Simulation summary

DFT-r2SCAN predicts that RbTlCuAuI₄ (space group C2, No. 5) (remark: doubtful: the cell and its end members may not have kept one structure) has a formation energy referenced to the I222 phases of RbTlAu₂I₄ and RbTlCu₂I₄ of -5.389 meV atom⁻¹.